1. m-HfO₂, (Sn(Hf)–Nb(Hf)) defect complex, charge 0, spin 1/2, about C1 symmetry, nucleus: Nb with 7 O at 1.98 to 2.27 Å, part of the defect and with the most spin: PBEsol on HSE06 geometries atomic spin population (Voronoi partitioning) 0.633 electrons